crystal; symmetry; system; theory; remark; result
the fourth transition state in the aqueous cleavage of the Si-N bond of Si(NH2)2F-NHSiH3 (a cluster model of silicon nitride) by acid hydrolysis with H3O⁺; -; "2 further explicit waters, etchant at 1 mol/L, associative path; at this point: 2 H transfers"; B3LYP-D4/C-PCM; -; "Si-N distance (bond to the leaving group) 1.852 Å; magnitude of the imaginary frequency 764 cm-1"
Hf₂Si₂O₅N₂ with an amorphous structure; -; reaction Hf-N + H2O → Hf-OH + H-N of one molecule with one Hf-N bond, lowest found in a search over such bonds; r²SCAN+rVV10; "this method missed its lab check on reaction energies; a learned potential made the glass; the search is unsure in glasses with a metal; the attacked bond doesn't fully break"; reaction energy (from the free gas and the empty glass, negative if favourable) -1.78 eV
reaction CH₃CHC(O)CHCHCHCH* + O* → CH₂CHC(O)CHCHCHCH* + OH* on the Ni(111) surface; -; -; rev-vdW-DF2; -; "C-H distance in the transition state (breaking bond) 1.44 Å; H-O distance in the transition state (forming bond) 1.16 Å; magnitude of the transition state's imaginary frequency (rigid slab) 1142 cm-1; net Bader charge on the adsorbate in the transition state -1.60 e; zero-point correction to the forward barrier -0.16 eV"
orthorhombic Y₃Os₈B₆; Fmmm; r2SCAN structure, axes a < b < c; r²SCAN + Boltzmann transport with a constant relaxation time; this method missed its lab check on Hall coefficients for a constant mean free path; "ordinary weak-field Hall coefficient at 295 K (negative if electron-like) (field along a) 4.11 ×10⁻¹⁰ m³/C; ordinary weak-field Hall coefficient at 295 K (negative if electron-like) (field along b) 7.62 ×10⁻¹⁰ m³/C; ordinary weak-field Hall coefficient at 295 K (negative if electron-like) (field along c) -2.94 ×10⁻¹⁰ m³/C; ordinary weak-field Hall coefficient at 295 K (negative if electron-like) (averaged over directions) 2.93 ×10⁻¹⁰ m³/C"
BSG oxide with a 4:15 B-to-Si atomic ratio (simulation cell Si₃₀B₈O₇₂); -; one Ar atom, at one cell's bottleneck, in a ring of 8 Si, 3 B and 11 O atoms, centred 1.92 Å from the nearest atom of the undisturbed glass, closest contact Ar to O 2.67 Å, at the transition state; r²SCAN+rVV10; the glass is a bond-switching model; "Bader charge of Ar 0.00 e; largest displacement of an atom of the glass 0.75 Å; strain energy of the glass 0.49 eV"
bare Mo(110) substrate; -; ordered monolayer of the carboxylic acid C12H24O3 (R-COOH → RCOO* + ½ H2, R = 11-hydroxyundecyl), 3.58 molecules per nm², 1 per cell; rev-vdW-DF2; "not checked against measurements; a carboxylate has bent over, and binds through its carbon too"; "reaction energy per molecule (from the uncoated surface and the gas, negative if favourable) -3.34 eV; reaction energy per area (from the uncoated surface and the gas, negative if favourable) -11.9 eV/nm²"
octamethylcyclotetrasiloxane adsorbed on α-cristobalite SiO2(101) with 4.9 single silanols per nm²; -; coverage 0.61 per nm², intact; r²SCAN+rVV10; this method missed its lab check; adsorption energy (negative if bound) -1.10 eV
gas-phase reaction Zn(nPr)2 → ZnH(nPr) + propene; -; -; transition-state theory on ωB97M-V//PBE0-D3(BJ); not checked against measurements; "log10 of the high-pressure rate constant in s⁻¹ (200 °C) -6.8; log10 of the high-pressure rate constant in s⁻¹ (300 °C) -3.3; log10 of the high-pressure rate constant in s⁻¹ (400 °C) -0.8"
net ALD reaction PtCl₂(CO)₂(g) + 3 SiH₂Cl₂(g) → PtSi(s) + 3 H₂(g) + 2 CO(g) + 2 SiCl₄(g); -; -; ωB97M-V with measured sublimation enthalpies and rev-vdW-DF2's formation energy of the solid; this method missed its lab check; reaction enthalpy at 298 K -3.18 eV
gaseous LaI3; -; name: lanthanum triiodide; ωB97X-D3(BJ); -; "La-I distance (center to ligand) 2.904 Å; I-La-I angle 120 degrees"
gas-phase dissociation CoCp(CO)(NH3)⁺ → CoCp(CO) + NH3⁺; -; -; ωB97M-V//ωB97X-D3(BJ); not checked against measurements; dissociation energy at 0 K 4.87 eV
rhombohedral indium gallium zinc oxide; R3m; point defect W_{Ga}, ordered model, charge +3, no free-carrier scattering, 1e20 defects/cm³; HSE06 (partly with r²SCAN force constants) + T-matrix and Boltzmann transport; "the same calculation in r2SCAN missed its lab check on dopants that give free carriers; the defect's scattering is probably a little low; the real, disordered material conducts heat much less well"; "mean phonon-defect scattering rate (0.5 THz) 0.046 ns⁻¹; mean phonon-defect scattering rate (1 THz) 0.79 ns⁻¹; mean phonon-defect scattering rate (1.5 THz) 5.1 ns⁻¹; mean phonon-defect scattering rate (2 THz) 29 ns⁻¹; mean phonon-defect scattering rate (3 THz) 72 ns⁻¹; mean phonon-defect scattering rate (4 THz) 91 ns⁻¹"
tetragonal (P42/nmc) Hf₀.₅Zr₀.₅O₂:Lu with Lu at a cation-site fraction of 6.25% and compensating V_O at an O-site fraction of 1.56%; -; clamped to the polar phase's (111) plane at -2% biaxial strain, in its own lowest orientation, one quasi-random Hf15Zr15Lu2O63 cell; GGA-PBEsol; "not checked against measurements; the tetragonal cell is distorted, and is tetragonal only on average"; "shortest edge of the pseudocubic cell 5.071 Å; middle edge of the pseudocubic cell 5.072 Å; longest edge of the pseudocubic cell 5.179 Å"
β-silicon nitride; P6₃/m; V_{N}-Si_{N}, charge -3, spin 1/2, on the N site with 3 Si at a mean 1.74 Å and the N site with 3 Si at a mean 1.74 Å, about C1 symmetry, nucleus: Si with 3 N at 1.74 to 1.79 Å and 1 Si at 2.20 Å, 4.74 Å from the atom with the most spin; r²SCAN on HSE06 geometries; the isotropic part lacks core polarization; "isotropic ²⁹Si hyperfine coupling a -118 MHz; axial ²⁹Si hyperfine coupling b (A∥ = a + 2b) -5.03 MHz"
interstitial H₂ molecule in amorphous In-Ga-Zn oxide (In:Ga:Zn = 3:1:2); -; mean over sites beside voids, Fermi level at the conduction band minimum, against H2 gas; r²SCAN; "a learned potential made the glass; not checked against measurements"; formation energy (charge 0, where H2 stays whole) 0.13 eV
Si(OSiH₃)₂(SiH₃)-H + HF(aq) (Si–H cleavage, Si native oxide cluster model); -; 3 further explicit waters, etchant at 1 mol/L, associative path; PBE0-D3(BJ)/SMD//B3LYP-D4; "this method missed its lab check; the change with temperature is unreliable"; log10 of the Eyring rate per bond in s⁻¹ (80 °C, 1 mol/L of etchant) 0.5
zinc-blende gallium arsenide; F4̄3m; point defect Er_{Ga}, neutral; HSE; from a small supercell, whose images affect the defect strongly; on-site force constant of Er (in any direction) 10.9 eV/Å²
C; Fd-3m; Cl on C's site, charge +1, spin 1, about C2v symmetry, nucleus: Cl with 4 C at 1.69 to 2.03 Å, part of the defect, 2.03 Å from the atom with the most spin; DD-PBE0 on HSE06 geometries; the sign means little, as η is near 1; quadrupole coupling eQVzz/h of ³⁵Cl 53.3 MHz
Ga solute atom at the Σ3 (111) symmetric tilt grain boundary about [11̄0] in fcc Cu; -; one solute atom per 0.66 nm²; r²SCAN; this method missed its lab check; segregation energy from a substitutional site in bulk Cu (negative if bound) (most stable site) 0.00 eV
gaseous ZnCl(OtBu); -; -; PBE0-D3(BJ); -; "Zn-Cl distance (centre to ligand) 2.068 Å; Zn-O distance (centre to ligand) 1.757 Å; intrinsic atomic orbital charge on the central Zn 1.37 e; Bader charge on the central Zn 1.16 e"
amorphous 10:1:1 indium-gallium-zinc oxide; -; O atom (bonded to 4 In at 2.10 to 2.41 Å), defect-free, quenched sample 1; LAK on r²SCAN geometries; "such values missed their lab check; a learned potential made the glass"; quadrupole coupling C_Q of ¹⁷O 2.28 MHz
amorphous In-Ga oxide (In:Ga = 1:5); -; "Ga atom (bonded to 6 O; 2.95 Å from the defect) at an O vacancy holding two H (charge +2; as one H on metal and a hydroxyl; the missing O was bonded to 3 Ga; nearest metals Ga at 2.0 Å, Ga at 2.2 Å, Ga at 2.6 Å, Ga at 3.2 Å and Ga at 3.4 Å)"; r²SCAN; "not checked against measurements; a learned potential made the glass; without the cell's charged background, about 0.2 eV higher per unit of positive charge; with the core hole its sign may differ"; "initial-state Ga 1s binding-energy shift (relative to its element's mean in the defect-free film) -0.17 eV; initial-state Ga 1s binding-energy shift (relative to the same atom without the defect) 0.04 eV"
monoclinic ordered Sc₀.₁₂₅Al₀.₈₇₅N; Cm; point defect Ru_{Al}, an ordered alloy, on the 2a site with 4 N neighbours at a mean 1.91 Å; HSE; "less sure for a partly filled d or f shell; the host's gap may be too narrow"; "transition level above valence band (+2/+1) 1.07 eV; transition level below conduction band (+2/+1) 4.31 eV; transition level above valence band (+1/0) 2.64 eV; transition level below conduction band (+1/0) 2.73 eV; transition level above valence band (0/-1) 3.39 eV; transition level below conduction band (0/-1) 1.99 eV"
SiO2 on the polar faces of 4H-SiC; -; "added C atom (bonded to 1 C at 1.31 Å and 2 Si at 1.79 to 1.92 Å; 4.3 Å into the 4H-SiC from the interface at the Si face (0001) of 4H-SiC) at interstitial C (charge +1; spin moment 1 μB; 4.3 Å into the 4H-SiC from the interface at the Si face (0001) of 4H-SiC) in a stack"; HSE; one small model of the interface; intrinsic-atomic-orbital (IAO) charge of C (ground state) -0.53 e
dangling bond of Si3≡Si• type near the Si(001)/HfO₂ interface; -; 0.6 Å into the Si from interface 1, the upper (001) face of Si against HfO2; HISS; "one site in one model; a nearby site is lower; a lower state of another sort isn't counted; the same calculation in HSE06 failed its lab check"; transition level above valence band of Si (+1/0) 0.17 eV
process C₂H₃Cl(g) + e⁻ → CHClCH(g) + H⁺(g) + 2e⁻; -; parent molecule: chloroethylene; r²SCAN-D4//ωB97X-D3(BJ); -; thermochemical threshold energy at 0 K 18.15 eV
gaseous TiH4; -; name: titanium tetrahydride; B2GP-PLYP-D3(BJ)//ωB97X-D3(BJ); "not checked against measurements; spin-contaminated"; vertical ionization energy 11.49 eV
diamond cubic silicon; -; point defect Br_{Si}, charge +1, no free-carrier scattering, 1e20 defects/cm³; HSE06 (partly with r²SCAN force constants) + T-matrix and Boltzmann transport; "the same calculation in r2SCAN missed its lab check on dopants that give free carriers; rough, as its electronic state depends on the k-points"; "reduction of the lattice thermal conductivity at 300 K 63 %; added thermal resistivity at 300 K 9.9 m K/kW"
gaseous SiMe3(nPr); -; name: trimethyl(propyl)silane; ωB97M-V//ωB97X-D3(BJ); not checked against measurements; "vertical ionization energy 9.84 eV; adiabatic ionization energy 8.78 eV"
gas-phase reaction Cd(NEtMe)2 → Cd(NHMe)(NEtMe) + C2H4; -; -; CCSD(T)//PBE0-D3(BJ); "not checked against measurements; a lower saddle may have been missed"; activation enthalpy at 298 K (one step) 247.7 kJ/mol
wurtzite AlN co-doped with Mg (16.7% of cation sites) and Ti (16.7% of cation sites); -; stress-free, one quasi-random Al32Mg8Ti8N48 cell, single domain; HSE; not checked against measurements; "elastic constant C11 333 GPa; elastic constant C12 140 GPa; elastic constant C13 121 GPa; elastic constant C33 260 GPa; elastic constant C44 104 GPa"
F_O in amorphous In-Zn oxide (In:Zn = 5:1); -; at an O site originally bonded to In at 2.09 Å, In at 2.10 Å, In at 2.16 Å, Fermi level at the conduction band minimum, against ½F2 and ½O2; r²SCAN; "a learned potential made the glass; not checked against measurements; one site in one model; may include the glass's own relaxation"; formation energy (charge +1) -1.53 eV